Simulation summary

| compound | space group | case | theory | remark | result |
|---|---|---|---|---|---|
| atomic nitrogen incorporated interstitially just below the Si-terminated (10-12) facet of NbSi2 | - | the most weakly bound atom of an adsorbed layer of 9.8 N atoms/nm² (10 per cell), with the others left on the surface, most stable site up to 2.15 Å deep | rev-vdW-DF2 | the layer reconstructs the surface, and other reconstructions may be lower | frequency ν of the softest of the three localized N modes with the host held fixed 456 cm⁻¹; N local vibrational mode (LVM) frequency, middle of three, host frozen 667 cm⁻¹; highest of the three N normal-mode frequencies in a rigid host 746 cm⁻¹ |
| aqueous complexation of [Cr(C6H4O2)(H2O)4]⁺ by C6H4O2²⁻ yielding [Cr(C6H4O2)2(H2O)2]⁻ + 2 H2O | - | ligand, in any protonation state: catecholate | ωB97M-V/SMD//B3LYP-D4 with 12 explicit outer waters | this method missed its lab check; the method's mean absolute error on like measurements is 2.5 log units | log K for binding at 25 °C 18.7; ΔG°_rxn(25 °C) -106.6 kJ/mol |
| clean tungsten (110) surface | - | ordered monolayer of the carboxylic acid C13H23F3O2 (R-COOH → RCOO* + ½ H2, R = 12,12,12-trifluorododecyl), 4.72 molecules per nm², 1 per cell | BEEF-vdW on rev-vdW-DF2 geometries | not checked against measurements; a carboxylate has bent over, and binds through its carbon too | ΔE_rxn per molecule (vs uncoated surface + gas, negative if favourable) -2.37 eV |
| ZrHfO4 | Pc, monoclinic | interstitial H complexed with Mg at the Hf position, polar orthorhombic phase, Hf and Zr in alternate (001) planes, charge 0, spin 1/2, about C1 symmetry, nucleus: Hf with 7 O at 2.02 to 2.27 Å, 2.27 Å from the atom with the most spin | r²SCAN on HSE06 geometries | this charge is never the stable one; the isotropic part lacks core polarization | ¹⁷⁷Hf Fermi contact hyperfine interaction -15.1 MHz; ¹⁷⁷Hf anisotropic hyperfine parameter b (A∥ = a + 2b) -0.52 MHz |
| gas-phase dissociation WO2(OtBu)2⁺ → WO2(OtBu)⁺ + OtBu | - | - | ωB97M-V//ωB97X-D3(BJ) | not checked against measurements | ΔE of dissociation at 0 K 3.74 eV |
| step N2H4* → NH2NH* + H* on COD-precovered Ru(0001) (1.3 COD/nm²) | - | 1.59 nm² cell, cod: 1,5-cyclooctadiene | rev-vdW-DF2 | this method missed its lab check on clean surfaces' barriers; the clean surface's cell may differ in width | ΔEa,app (covered − clean), with gas-phase reference states 0.34 eV |
| 4H-SiC | P63mc | Si on C's site next to Si on C's site, in its lowest form at each charge | DFT-HSE06 | not checked against measurements | relaxation volume in charge state 0 30.6 Å^3; biaxial strain coefficient of the formation energy, (001) plane, tensile strain positive, charge state q = 0 -824 meV/%; rate of change of the formation energy with uniaxial-stress tensile strain along [100], q = 0, lowest value over orientations -331 meV/%; rate of change of the formation energy with uniaxial-stress tensile strain along [100], q = 0, highest value over orientations -324 meV/% |
| entrance-channel complex of the gas-phase GaHF2 + BH3 → GaH2F + BH2F exchange reaction | - | singlet | ωB97X-D3(BJ) | - | molar entropy at 298 K and 1 bar referenced to the isolated reactants -143.3 J/(mol K); internuclear distance R(Ga–B) of the additional bond between the two reactant fragments 2.13 angstrom; Mayer bond index of the additional Ga–B bond joining the two reactants 0.38; internuclear distance R(H–B) of the additional bond between the two reactant fragments 1.30 angstrom; Mayer bond index of the additional H–B bond joining the two reactants 0.50; overall charge on the first reactant's atoms by Hirshfeld (stockholder) partitioning 0.12 e |